We ran PBEsol ΔSCF on r2SCAN+rVV10 geometries on a surface Al atom (bonded to 6 Ni and 4 Al, and to Cl of the adsorbate; level with the adsorbate-free surface's top heavy atom; one of 2 alike) beside reacted SiMe2Cl2 (split into C2H6ClSi (on Al and Ni) and Cl (on Al and Ni)) on bare NiAl(110) (coverage 1.08 per nm²) (remark: its lab check passed, but had no case like this; other products may be lower) and found that its aluminum 2p3/2 core-electron binding energy shift (ΔCEBE) from the same level in the substrate is 0.47 eV.

When the gas-phase reaction TeCl(NCO) → TeCl + NCO is calculated with a collision-limit estimate on ωB97M-V//PBE0-D3(BJ) (remark: not checked against measurements; spin-orbit coupling is treated only roughly), the upper-limit estimate of log10(k_∞ / s⁻¹) at T = 200 °C is -9.4, the upper-limit estimate of log10(k_∞ / s⁻¹) at T = 300 °C is -4.8 and the upper-limit estimate of log10(k_∞ / s⁻¹) at T = 400 °C is -1.6.

We ran transition-state theory on RPBE//r2SCAN+rVV10 on the reaction O-SiH2I* + NH2 → O-SiHI* + NH3 (hydrogen abstraction by a radical; following O-H* + SiH2I2 → O-SiH2I* + HI; the grafted Si is bonded to one O of the surface) on α-cristobalite SiO2(101) surface with 4.9 single silanol groups/nm² (1.63 nm² cell) (remark: not checked against measurements; depends by tenths of an eV on whether the radical is hydrogen-bonded; depends on whether the radical takes a hydrogen bond) and found that its decadic logarithm of the rate of passage over the barrier (s⁻¹ per empty site) starting from gas at 1 Torr and 200 °C is 4.8, its decadic logarithm of the rate of passage over the barrier (s⁻¹ per empty site) starting from gas at 1 Torr and 300 °C is 4.4 and its decadic logarithm of the rate of passage over the barrier (s⁻¹ per empty site) starting from gas at 1 Torr and 400 °C is 4.1.

When an O atom (bonded to 4 Zn; 2.61 Å from the defect) at an O vacancy (charge +2; the missing O was bonded to 1 In, 1 Ga and 2 Zn; nearest metals Zn at 2.0 Å, Ga at 2.1 Å, In at 2.3 Å, Zn at 2.8 Å and Zn at 3.0 Å) in amorphous 5:1:6 indium-gallium-zinc oxide is calculated with r2SCAN meta-GGA (remark: such values missed their lab check; a learned potential made the glass), the ¹⁷O quadrupolar coupling constant C_Q is -2.06 MHz and the electric field gradient asymmetry parameter is 0.86.

We ran optB88-vdW//r2SCAN+rVV10 on the reaction N-H* + Hf(OtBu)4 → N-Hf(OtBu)3* + tBuOH (Hf(OtBu)4 = tetrakis(tert-butoxo)hafnium) at a full inhibitor layer of acetic acid (bound by AcOH + NH2* → C2H3O2* + NH3; 4.3 per nm²), less one molecule per cell, on amorphous Si3N4 surface with 4.3 NH2 nm⁻² and 4.3 NH nm⁻² (1.16 nm² cell) (remark: not checked against measurements; its edge-sharing tetrahedra may be unusually reactive; one patch of a glass that a learned potential made; the slab has a lower form) and found that its transition-state energy relative to the separated reactants is 0.56 eV, its inhibitor-induced shift in transition-state energy (inhibited minus uninhibited surface, each at its best site) is 1.68 eV, its energy of the adsorbed products relative to the separated reactants is 0.47 eV and its ΔE_r for non-interacting reactants going to non-interacting products is 0.41 eV.

We ran r2SCAN + Boltzmann transport on D022 Pd3Ta (I4/mmm) (remark: this method missed its lab check) and found that its phonon-limited electrical resistivity along a at 673 K is 21.2 μΩ cm, its phonon-limited electrical resistivity along c at 673 K is 29.6 μΩ cm and its orientationally averaged phonon-limited resistivity at 673 K is 23.4 μΩ cm.

When an O atom (bonded to 3 Ga; 2.50 Å from the defect) at an O vacancy holding two H (charge 0; as two H on metals; the missing O was bonded to 3 Ga; nearest metals Ga at 1.6 Å, Ga at 2.0 Å, Ga at 2.1 Å, Ga at 3.5 Å and Ga at 3.5 Å) in amorphous Ga-Zn-O with Ga:Zn = 5:1 is calculated with LAK on r2SCAN geometries (remark: such values missed their lab check; a learned potential made the glass), the ¹⁷O quadrupolar coupling constant C_Q is 5.13 MHz.

We ran optB88-vdW//rev-vdW-DF2 on the (10-11) surface of WAl5 (P6322) (outer planes as cut: Al/Al/Al/Al at depths of 0.0/0.3/0.6/1.0 Å, number 1 by rising energy of 3 such terminations, which differ deeper down) (remark: not checked against measurements) and found that its work function Φ is 4.8 eV.

We ran DFT (PBEsol) on Ruddlesden-Popper-type Ba2TiO4 ((001) film at -2% biaxial strain, space group I4/mmm, the ideal Ruddlesden-Popper cell's axes a ≤ b) (remark: the same calculation in r2SCAN+rVV10 missed its lab check; r2SCAN+rVV10 missed a lab check of how strain shifts anatase's soft mode) and found that its a-axis soft-mode frequency is 146 cm^-1, its frequency of the b-polarised soft phonon is 146 cm^-1, its polar soft-mode frequency ω_SM along c is 180 cm^-1, its fraction of the a-axis ionic permittivity due to the soft mode is 0.99, its fraction of the b-axis ionic permittivity due to the soft mode is 0.99 and its soft-mode dielectric strength normalised to the sum over all polar phonons (E ∥ c) is 0.53.

When Al0.75Sc0.25N with 4.17% cation-site Lu doping in the layered-hexagonal (h-BN-type) phase, layers held planar (stress-free, one quasi-random Al34Sc12Lu2N48 cell) is calculated with r2SCAN meta-GGA (remark: the same calculation in HSE06 missed its lab check), the computed bandgap energy (counting any defect levels) is 2.1 eV.

When CHOH adsorbed on the Rh(111) surface precovered with 6.0 × 10^14 CO/cm² (1.01 nm² cell) is calculated with rev-vdW-DF2, the shortest C-Rh distance (adsorbate C, surface Rh) is 2.02 Å, the shortest O-Rh distance (adsorbate O, surface Rh) is 2.30 Å, the C–H bond length in the adsorbate is 1.10 Å, the C–O bond length in the adsorbate is 1.41 Å and the O–H bond length in the adsorbate is 0.99 Å.

We ran DFT (PBEsol) on monoclinic HfO2 (P21/c) alloyed with In and Ta at 12.5% and 12.5% of the metal sites, respectively (stress-free, one quasi-random Hf24In4Ta4O64 cell) (remark: not checked against measurements) and found that its mean optical dielectric constant is 5.08.

When a two-atom system of uncharged K and In in free space (lowest electronic state found, positive if the In end is positive) is calculated with scalar-relativistic r2SCAN, the permanent dipole moment (PDM) at R = 0.6 Å is -3.31 D, the permanent dipole moment (PDM) at R = 0.7 Å is -2.66 D, the permanent dipole moment (PDM) at R = 0.8 Å is -2.56 D, the permanent dipole moment (PDM) at R = 0.9 Å is -3.21 D, the permanent dipole moment (PDM) at R = 1 Å is -4.17 D and the permanent dipole moment (PDM) at R = 1.1 Å is -5.14 D.

When Ni6 cluster on defective freestanding 1L-MoS2, with 1 of every 16 top-face S atoms missing (lowest form found, unreacted with the surface) is calculated with rev-vdW-DF2 (remark: the same calculation in r2SCAN+rVV10 missed its lab check; each separated part has a vacancy of its own; rests on an intact structure that is metastable against reacting with the surface), the dissociation energy for loss of one atom as an isolated adatom is -0.48 eV.

When substitutional Si on the O site (Si_O) in tetragonal barium titanate (P4mm) (on the 1b site with 2 Ti neighbours at a mean 2.05 Å) is calculated with r2SCAN with HSE06 band edges + a hydrogenic model with r2SCAN's band mass (remark: the perfect host is probably unstable at 0 K; the host's gap is unsure), the (+1/+2) level relative to the valence band maximum is 3.30 eV, the (+1/+2) level's depth below the conduction band minimum is 0.00 eV, the (0/+1) level relative to the valence band maximum is 3.31 eV and the (0/+1) level's depth below the conduction band minimum is 0.00 eV.

We ran RPBE + transition-state theory with a kT/h prefactor on a dangling bond of Ge3≡Ge• type near the Ge(001)/Al2O3 interface (0.7 Å into the Ge from interface 1, the upper (001) face of Ge against Al2O3, total charge 0, reaction: Ge-H → bare Ge + H in a nearby bond) (remark: one path at one site in one model; the bonds that change differ from those named; may include a change elsewhere in the stack; more than one step, with one saddle converged; not checked against measurements) and found that its base-10 logarithm of the zero-point-corrected forward rate in s⁻¹ at 125 °C is 3.9 and its base-10 logarithm of the zero-point-corrected forward rate in s⁻¹ at 400 °C is 7.8.